{"compound": "ordered Mg0.75Cd0.25O", "space_group": "Imm2", "method": "optPBE-vdW", "theoretical smallest direct gap [eV]": 2.110}
{"compound": "zircon-type gadolinium arsenate", "system": "shear strain of +1.12% between the [110] and [001] directions", "method": "PET-OMat-S (machine-learned potential)", "lowest optical phonon at the zone centre (negative if imaginary) [cm⁻¹]": 84.93}
{"compound": "Mg3ZnO4", "space_group": "Pm-3m", "system": "+2% biaxial strain in the (001) plane, other dimensions held", "method": "DFT-LDA", "theoretical band gap [eV]": 2.27}
{"compound": "ordered Ta0.5Nb0.5CoSi0.5Ge0.5", "space_group": "I-4", "method": "DFT (PBEsol)", "shear modulus (Hill average) [GPa]": 113.0, "Young's modulus (Hill average) [GPa]": 287.0, "highest zone-centre vibration of the computed cell [cm⁻¹]": 363.6, "energy of mixing from TaNbCo2Si2 and TaNbCo2Ge2 in the P-4m2 structure [meV/atom]": -1.159, "Poisson's ratio (Hill average)": 0.270, "longitudinal speed of sound in a polycrystal [km/s]": 6.220}
{"compound": "GaAs (gallium arsenide)", "lab value": "thermal conductivity 0.455 W/(cm K), or 45.5 W/(m K) (300 K, lattice part)", "method": "DFT (PBEsol)", "mean lattice thermal conductivity at 300 K [W/(m K)]": 37.82, "mean lattice thermal conductivity at 300 K with a single isotope of each element [W/(m K)]": 38.60}
{"compound": "ZrNbAl6", "space_group": "C2/m", "method": "SevenNet-l3i5 (machine-learned potential)", "lowest optical phonon at the zone centre (negative if imaginary) [cm⁻¹]": 117.9}
{"compound": "Hf2Mn3Ir", "space_group": "R-3m", "system": "under biaxial strain of -2% in the (11-20) plane", "method": "HSE06 hybrid DFT", "remark": "not the ground state", "magnetic moment [μB/atom]": 1.38}
{"compound": "C2ClNO", "space_group": "P-1", "method": "HSE06+D3(BJ)", "theoretical smallest direct gap [eV]": 5.180}
{"compound": "K2RbBiF6", "space_group": "R3", "system": "under biaxial strain of +3% in the (11-20) plane", "method": "DD-RSH-CAM", "theoretical band gap [eV]": 9.45}
{"compound": "MnAuGa", "space_group": "P6_3/mmc", "method": "r2SCAN meta-GGA", "density of states within about 0.2 eV of the Fermi level [states/eV per atom]": 0.367, "spin polarisation near the Fermi level [%]": -28.38, "largest spin moment on one atom [μB]": 4.270}
{"compound": "Si3C", "space_group": "P-4m2", "system": "ε_biax = +1.6% in the (001) plane, all other strains zero", "method": "DFT (PBEsol)", "energy relative to the unstrained cell [meV/atom]": 6.193, "mean in-plane stress, positive in tension [GPa]": 4.258}
{"compound": "ordered Rb0.5Li0.5Cl", "space_group": "P4/nmm", "system": "uniaxial [001] strain of +2.4%", "method": "r2SCAN meta-GGA", "remark": "without LO-TO splitting", "highest zone-center phonon [cm-1]": 379}
{"compound": "ScTiAl4", "space_group": "F-43m", "method": "HSE06 hybrid DFT", "lowest optical phonon at the zone centre (negative if imaginary) [cm⁻¹]": 144.5}
{"compound": "Ag2FePbS4", "space_group": "Fmm2", "method": "TM", "magnetic moment [μB/atom]": 0.00}
{"compound": "YLu3Sb2Te2", "space_group": "Cm", "method": "PET-OMAD-S (machine-learned potential)", "formation energy [eV/atom]": -1.08}
{"compound": "TiV2S4Se2", "space_group": "P-3m1", "system": "same cell size and shape as TiSn2S4Se2", "method": "rVV10", "remark": "without LO-TO splitting", "highest zone-center phonon [cm-1]": 285}
{"compound": "ordered Al0.25In0.75Te", "space_group": "Pm-3m", "method": "r2SCAN meta-GGA", "density [g/cm³]": 6.316, "mean distance to the nearest neighbour [Å]": 3.072, "lattice constant a [Å]": 6.143, "mean distance from In to its 6 nearest neighbours [Å]": 3.072, "mean distance from Al to its 6 nearest neighbours [Å]": 3.072}
{"compound": "WAlO4", "space_group": "P2_1/c", "method": "HSEsol", "remark": "doubtful: a missing or small moment may come from starting with too little spin, or none", "density of states within about 0.4 eV of the Fermi level [states/eV per atom]": 0.304}
{"compound": "CaAg3Ge", "space_group": "P4mm", "method": "PET-OMat-S (machine-learned potential)", "remark": "without LO-TO splitting", "highest zone-center phonon [cm-1]": 205}
{"compound": "SrCaIr2Fe2Sn4", "space_group": "C222", "method": "DFT (PBEsol)", "remark": "not the ground state", "volume [Å³/atom]": 21.2}
{"compound": "Sc3GaAl2N6", "space_group": "P-3m1", "method": "WC", "remark": "doubtful: it includes the strain energy of another functional's geometry", "formation energy [eV/atom]": -1.72}
{"compound": "Mg4IrCu", "space_group": "I422", "system": "at 2.5 GPa", "method": "vdW-DF3-opt2", "density of states within about 0.2 eV of the Fermi level [states/eV per atom]": 0.230}
{"compound": "Ca2Au4ZnGaIn2", "space_group": "C222", "system": "same cell size and shape as Ba2Au4ZnGaIn2", "method": "SOGGA", "density of states within about 0.2 eV of the Fermi level [states/eV per atom]": 0.497}
{"compound": "ordered Mg0.5Cd0.25Zn0.25Te", "space_group": "P-4m2", "system": "under biaxial strain of +2% in the (110) plane", "method": "DFT (PBEsol)", "theoretical smallest direct gap [eV]": 1.323}